Crystal	Symmetry	Case	Functional	Remark	Result
0.5 ML O(3-fold hollow)/Mo(110)-(2×1)	-	C atom (bonded to 3 H and S) of intact adsorbed MeSH, areal coverage of 0.89 per square nanometer	RPBE ΔSCF on r2SCAN+rVV10 geometries	its lab check passed, but had no case like this; at best metastable, as a reacted form is lower	Fermi-referenced C 1s XPS binding energy calibrated to a single measured peak 285.20 eV
gas-phase negative ion formation via e⁻ + MnI3 → MnI2 + I⁻	-	-	r2SCAN-D4//ωB97X-D3(BJ)	not checked against measurements	thermochemical reaction threshold ΔE(0 K) -1.99 eV
amorphous In-Ga-O with In:Ga = 1:1	-	O atom (neighbours Ga at 1.84 Å (which has 4 O), Ga at 1.92 Å (4 O), In at 2.09 Å (5 O); 2.4 Å from the defect) at an O vacancy (charge +2; the missing O was bonded to 2 In and 1 Ga; nearest metals In at 2.2 Å, In at 2.2 Å, Ga at 2.3 Å, Ga at 3.5 Å and Ga at 3.5 Å)	LAK with a full core hole on r2SCAN geometries	such values missed their lab check; a learned potential made the glass	O K-edge onset energy relative to that of the same atom in the defect-free cell -0.22 eV; O K-edge XANES centroid shift (same atom, with defect minus without) -0.21 eV
OH-terminated amorphous SiO2 (4.1 OH nm⁻²)	-	C atom (in a molecule with no bond to the surface; bonded to 2 H, C and Ga; one of 3 alike) of intact adsorbed GaEt3, areal coverage of 0.69 per square nanometer	PBEsol ΔSCF on r2SCAN+rVV10 geometries	not checked against measurements; one small patch, and a learned potential made the glass; the surface is metastable, as it has a lower form	core-level C 1s binding-energy shift (relative to C bonded to 2 H, C and Ga in gaseous GaEt3) -1.33 eV
(110) twin interface in C54-phase TiSi2	-	lattice parameters ordered a < b < c	DFT-r2SCAN	not checked against measurements; a lower structure may exist	interfacial energy of the grain boundary 0.934 J/m²; V_xs/A 0.28 Å
TaNi2	I4/mmm	r2SCAN-relaxed structure	r2SCAN + Boltzmann transport with a constant mean free path	this method missed its lab check; the lattice has imaginary phonons at 295 K in one or more functionals	apparent Hall density at T = 295 K based on the magnitude of the average R_H 6.54 ×10²² cm⁻³; Hall mobility at 295 K normalized to a 1 nm mean free path 0.710 cm2/V·s
the reaction Al(C2H5)2(dmap)* → Al(C2H5)2* + dmap* on Al-terminated θ-CuAl2(001)	-	dmap: 1-dimethylamino-2-propoxide	RPBE//rev-vdW-DF2	the barrier may be too low, as DFT didn't follow the whole path; the barrier may be far too high, as the path may not begin at the reactant's lowest pose; an earlier saddle may be higher	transition-state energy relative to the adsorbed reactant 1.22 eV; transition-state energy referenced to the vapor-phase reactant 1.08 eV
gas-phase reaction [GaMe2(NEtMe)]2 → 2 GaMe2(NEtMe)	-	-	a collision-limit estimate on CCSD(T)//PBE0-D3(BJ)	not checked against measurements	upper-bound log10 k(p→∞) at 200 °C, with k in s⁻¹ 0.1; upper-bound log10 k(p→∞) at 300 °C, with k in s⁻¹ 3.7; upper-bound log10 k(p→∞) at 400 °C, with k in s⁻¹ 6.2
N on O's site in amorphous InGaZnO4 of low density (4.75 g/cm³)	-	at an O site originally bonded to Ga at 1.80 Å, Zn at 1.91 Å, Zn at 2.10 Å	HSE06 (relaxed in HSE06)	a learned potential made the glass; not checked against measurements, and a related check on crystals missed; one site in one model	E_CBM - E(+/0) 1.45 eV; E_CBM - E(0/-) 0.56 eV; E(+/-) - E_VBM 1.71 eV; E(+/0) - E_VBM 1.27 eV; E(0/-) - E_VBM 2.16 eV
bare monoclinic WO3(001)	-	ordered monolayer of the thiol C12H23F3S (R-SH → RS* + H*, R = 12,12,12-trifluorododecyl, H* on a surface anion), 1.84 molecules per nm², 1 per cell	rev-vdW-DF2	not checked against measurements; protons moved, so the layer isn't quite the equation's product	energy of reaction per attached molecule starting from the unfunctionalised substrate and the gas (negative if downhill) -1.84 eV; reaction energy per unit area relative to the uncoated surface and gas-phase molecules (negative = favorable) -3.4 eV/nm²
zinc-blende AlAs	F-43m	Cl migration by the interstitial mechanism, path: the lowest for long-range travel, charge +1	DFT-HSE06	not checked against measurements	migration barrier 1.27 eV; migration volume (positive if pressure raises the barrier) 3.4 Å3; strain derivative of the migration barrier for biaxial strain in the (001) plane (tensile positive), minimum over orientations -50 meV/%; dE_m/dε for in-plane biaxial strain, (001) plane (ε > 0 in tension, max. over orientations) 49 meV/%; lowest (signed) strain coefficient of the migration energy among orientations, under uniaxial tension along [110] -24 meV/%; largest (most positive) strain coefficient of the migration energy among orientations, under uniaxial tension along [110] 28 meV/%
zinc-blende SiGe	-	P-H pair (P_Si–H_i), an ordered alloy, charge +1, spin 1/2, about C3v symmetry, nucleus: Ge with 1 H at 1.85 Å and 3 Si at 2.36 Å, with the most spin	DFT-HSE06	this charge is never the stable one	spin density integrated over the atom's Voronoi cell 0.311 electrons; spin-up minus spin-down s occupation in the atom's PAW sphere 0.017 electrons; p-orbital spin population in the atom's PAW sphere 0.221 electrons
Ca and Hf co-doped wurtzite AlN (4.17% and 4.17% of cation sites, respectively)	-	stress-free, Al44Ca2Hf2N48 SQS supercell, one configuration	DFT-PBEsol	-	static k value perpendicular to the c-axis at fixed strain 8.71; ε_∥(0) for E ∥ c at fixed strain 10.81
aqueous [Y(C2H3O2)(H2O)6]²⁺	-	dodecahedral, singlet, ligand bound by 2 carboxyl O; ligand, in any protonation state: acetate	ωB97M-V/SMD//B3LYP-D4 with no outer waters	-	smallest Wiberg index between yttrium and a coordinated carboxyl oxygen 0.31; maximum Y–O(carboxyl) Wiberg bond index (WBI) 0.34; smallest WBI between Y and a coordinated water molecule 0.30; max Wiberg BO for Y–aqua bonds 0.33
Al2O3/Al0.25Ga0.75N(0001) interface	-	O atom (bonded to 3 Al at 1.86 to 1.91 Å; 2.4 Å from the defect's centre; 1.3 Å into the amorphous Al2O3 from the interface at the N face (000-1) of Al0.25Ga0.75N) at an O vacancy (charge +2; 3.2 Å into the amorphous Al2O3 from the interface at the N face (000-1) of Al0.25Ga0.75N) in a stack	PBEsol ΔSCF on HSE06 geometries	atoms' shifts narrowly missed their lab check; one small model of the interface; the glass has partly ordered; includes a wider rearrangement of the stack; atoms move off their sites; not converged with the cell's size	O 1s core-level shift with respect to the mean binding energy in the interior of a-Al2O3 without the defect 0.95 eV; O 1s initial-state shift with respect to the average binding energy in the interior of the amorphous Al2O3 without the defect 1.27 eV
CHCH2CHC adsorbed on Ru(0001)	-	-	RPBE//rev-vdW-DF2	the same calculation in rev-vdW-DF2 missed its lab check	ΔE_form (ref. CH4(g) and H2(g)) 4.57 eV
gaseous RhMeCl2	-	name: dichloro(methyl)rhodium	ωB97M-V//ωB97X-D3(BJ)	-	Rh 4d character of the added electron's orbital in the geometry-optimised anion 78 %; Cl 3p character of the added electron's orbital in the geometry-optimised anion 13 %; Rh 5s character of the added electron's orbital in the geometry-optimised anion 6 %; r_rms of the extra electron's orbital in the relaxed anion 1.4 Å
monoclinic hafnium oxide	-	Mg-N pair (MgHf–NO), global-minimum configuration found for each charge state	DFT-HSE06	not checked against measurements	E(2+/+) - E_VBM 2.00 eV; pressure coefficient of the (+2/+1) transition level relative to the valence band maximum -14 meV/GPa; pressure coefficient of E_C − ε(+2/+1) 14 meV/GPa
gas-phase reaction Al(CH3CH(CH3)O)(CH3)2 + Si(CH3)(OSiH3)3 → Al(CH3)3 + Si(OSiH3)3(OCH(CH3)2)	-	second reactant: a molecular model of a methyl; surface modeled: a low-k organosilicate	ωB97M-V//ωB97X-D3(BJ)	not checked against measurements	Δ_rH(298 K) 32.3 kJ mol⁻¹; ΔG_rxn (100 °C, 1 bar) 35.5 kJ mol⁻¹; ΔG_rxn (200 °C, 1 bar) 37.1 kJ mol⁻¹; ΔG_rxn (300 °C, 1 bar) 38.8 kJ mol⁻¹; ΔG_rxn (400 °C, 1 bar) 40.5 kJ mol⁻¹
wurtzite Al0.75Sc0.25N alloyed with Gd at 16.7% of the cation sites	-	stress-free, Al28Sc12Gd8N48 SQS supercell, one configuration	DFT-PBEsol	the same calculation in HSE06 missed its lab check; 4f levels left out	calculated E_g (counting any defect levels) 2.79 eV
HN(CH3)2 adsorbed on Mo/N-terminated β-Mo2N(001)	-	-	r2SCAN+rVV10//rev-vdW-DF2	the same calculation in rev-vdW-DF2 missed its lab check on binding energies	adsorption Gibbs free energy ΔG_ads(T, p) at T = 200 °C and p = 10 Pa, harmonic approximation -0.31 eV; adsorption Gibbs free energy ΔG_ads(T, p) at T = 300 °C and p = 10 Pa, harmonic approximation -0.05 eV; adsorption Gibbs free energy ΔG_ads(T, p) at T = 400 °C and p = 10 Pa, harmonic approximation 0.20 eV
hexagonal gallium nitride	-	N antisite on the Ga site (NGa), q = +2	DFT-r2SCAN	such values missed their lab check, which had only other elements	Ga 2p binding-energy shift from the defect-free crystal in the initial-state approximation (average of 2 atoms 2.8 Å from the defect center) 1.17 eV; Ga 2p binding-energy shift from the defect-free crystal in the initial-state approximation (average of 2 atoms 2.9 Å from the defect center) 1.22 eV; initial-state Ga 2p core-level binding energy shift relative to the pristine crystal, averaged over 2 atoms at 3.2 Å from the defect center (lower value of 2 inequivalent site types at that distance) 1.06 eV; initial-state ΔE_B(Ga 2p) w.r.t. perfect crystal (avg. of 2 atoms at r = 3.2 Å from defect center, higher-valued of 2 site types at this r) 1.21 eV; Ga 2p binding energy shift relative to defect-free bulk in the initial-state approximation (single atom 3.7 Å from the defect centre) 1.52 eV
the gas-phase reaction IrCp(C2Me2)(CO) → IrCp(CO) + butyne	-	C2Me2: 2-butyne, butyne: 2-butyne	PBE0-D3(BJ)	-	Ir-C internuclear distance to the outgoing ligand in the undissociated reactant 2.094 Å; overall Wiberg-Mayer bond order between the leaving ligand and the rest of the complex 1.09; net charge on the dissociating ligand in the undissociated reactant from Bader analysis -0.13 e; vertical bond dissociation energy, electronic energy only 348 kJ mol⁻¹
the gas-phase reaction Al(CH3CH(CH3)O)(CH3)2 → Al(CH3CHO)(CH3)2 + CH3	-	-	a collision-limit estimate on ωB97M-V//PBE0-D3(BJ) with Lindemann falloff	not checked against measurements	upper-limit log10 k (k in s⁻¹) at 300 °C with 100 Pa of N2 as bath gas -12.8
Li5Tl2	R-3m	r2SCAN-relaxed structure	PBEsol + Boltzmann transport with a constant mean free path	not checked against measurements	transverse orbital magnetoresistance Δρ/ρ at Bλ = 100 T nm (averaged over three axes) 1.4 %; transverse orbital magnetoresistance Δρ/ρ at Bλ = 1000 T nm (averaged over three axes) 39 %; orbital Δρ/ρ (B ∥ I, three-axis average, Bℓ = 100 T nm) 0.52 %; orbital Δρ/ρ (B ∥ I, three-axis average, Bℓ = 1000 T nm) 16 %
wurtzite Al0.67Sc0.33N alloyed with Y at 8.33% of the cation sites	-	single-domain (0001) epitaxial film, -2% biaxial strain, alloy modeled by one Al28Sc16Y4N48 SQS	DFT-PBEsol	the same calculation in r2SCAN+rVV10 missed its lab check	d33,eff of a clamped film along the film normal 9.90 pm/V
near-interface oxygen vacancy in a-HfO2/a-Al2O3	-	4.2 Å deep in the a-Al2O3 layer measured from interface 2, bonded to 3 Al	DFT-r2SCAN	one site in one model; a nearby site is lower; a lower state of another sort isn't counted; a lower structure may be missing; the same calculation in HSE06 missed its lab check	ε(+2/0) − E_VBM, a-HfO2 2.85 eV
the reactant complex of the gas-phase oxidative addition MoCp(CO)(NO) + HCl → MoHCpCl(CO)(NO)	-	singlet	PBE0-D3(BJ)//ωB97X-D3(BJ) (ωB97X-V for some structures)	not checked against measurements	relative enthalpy at 298 K (vs. separated reactants) -73.2 kJ mol⁻¹
amorphous indium gallium zinc oxide with an atomic ratio of In:Ga:Zn = 4:2:3	-	Zn atom (with a share of the trapped electrons; neighbours O at 1.94, 2.07 and 2.08 Å; nearest metal In at 2.78 Å; 2.22 Å from the defect) at an O vacancy holding one H (charge -1; as H on metal; the missing O was bonded to 2 In and 2 Zn; nearest metals In at 2.1 Å, Zn at 2.2 Å, Zn at 2.3 Å, In at 2.4 Å and In at 2.8 Å)	DFT-r2SCAN	not checked against measurements; a learned potential made the glass; it may ionize in a larger cell; metals trap two of the electrons, and in HSE06 such forms are almost never as stable as charge +1; without the cell's charged background, about 0.2 eV higher per unit of positive charge; with the core hole its sign may differ	ΔE_B(Zn 1s, initial state) with respect to the pristine-film Zn average 0.52 eV; initial-state contribution to the Zn 1s binding energy shift, referenced to the same atom with no defect present 0.22 eV
cyclo-CH(O)CH2CHCHCHCHCH2CH_ads at the Cu(111) surface	-	-	optB88-vdW//rev-vdW-DF2	the same calculation in rev-vdW-DF2 missed its lab check	energy of formation from H2O(g), CH4(g) and H2(g) 9.11 eV
PbHfO3 with the defect pyrochlore structure	-	stress-free, space group Ima2	r2SCAN+rVV10	not checked against measurements; the defect-pyrochlore cell's phonons weren't tested	shortest lattice parameter 10.848 Å; intermediate unit-cell length 10.848 Å; max(a, b, c) 11.122 Å; volume per formula unit 81.79 Å3; maximum displacement from an ideal lattice site 2.14 Å
amorphous In-Ga-Zn oxide (In:Ga:Zn = 1:1:4)	-	O atom (bonded to 2 Ga and 2 Zn; 3.13 Å from the defect) at an O vacancy (charge +2; the missing O was bonded to 1 In, 1 Ga and 2 Zn; nearest metals Zn at 1.7 Å, Zn at 2.1 Å, Ga at 2.3 Å, In at 2.7 Å and Zn at 3.1 Å)	DFT-r2SCAN	such values missed their lab check; a learned potential made the glass	¹⁷O quadrupolar coupling constant C_Q -1.98 MHz; quadrupolar asymmetry parameter η_Q 0.39